Simulation summary

Compound, Symmetry, Case, Method, Remark, Result, measured
B19 MoRh (001), Pmma, t_film = 9.6 Å, HISS, -, theoretical bandgap energy 0.0 eV, "bulk MoRh (phase not stated): band gap = 0 eV (a metal, no gap)"
monoclinic Sb6SSe3Te5, Cm, -, r²SCAN+D4, -, mh* (harmonic average over directions) 0.240 m_e, -
monoclinic MgSc5Se6, C2/m, "neutral selenium interstitial (Se_{i}), 36 atoms per supercell, pure elements as reference", HSE06, doubtful: it includes the strain energy of another functional's geometry, defect formation energy 1.6 eV, -
Mg2LaNbN4, Pmn21, "S substituting for N (site 3 of 3), 1 in 16", r2SCAN, -, net spin magnetisation per cell 1 μ_B; largest single-site spin moment (m_max) 0.233 μ_B, -
rhombohedral zinc metastannate, R32, -, SevenNet-l3i5 (machine-learned potential), -, elastic tensor component C44 45.06 GPa; Voigt-Reuss-Hill Poisson ratio ν_VRH 0.355, -
CdAt2, R-3m, "sheet, 3 layers", HSE06+D3, -, cleavage energy 0.2 J/m^2, -
cubic LaYAl2, Fm-3m, "zinc replacing aluminum (ZnAl), sublattice concentration 1/16", LDA, -, density of states within about 0.4 eV of the Fermi energy 0.521 states/eV per atom, -
Mg2PdAu4Zn, P4/mmm, "Ga substituting for Au, 1 in 16", HSE06, -, substitution energy 0.1 eV, -
Hf4NbC4, I4/m, -, r²SCAN+rVV10, -, density of states within about 0.4 eV of the Fermi energy 0.375 states/eV per atom, -
orthorhombic MnCo2Ga8 (110), Cmmm, t_film = 6.4 Å, HSE06, -, density of states within about 0.2 eV of the Fermi energy 0.281 states/eV per atom; electron spin polarization in an energy window around EF 7.90 %; largest single-site spin moment (m_max) 3.569 μ_B, -
Ti5In4, -, "(110) surface slab, roughly 7 angstroms thick", SCAN+rVV10, -, density of states within about 0.2 eV of the Fermi energy 1.142 states/eV per atom, -
GaAl3AsSb3, P3m1, "(11-20) surface, 4.3 Å film", HSE06, -, valence band maximum below the vacuum level 5.8 eV, -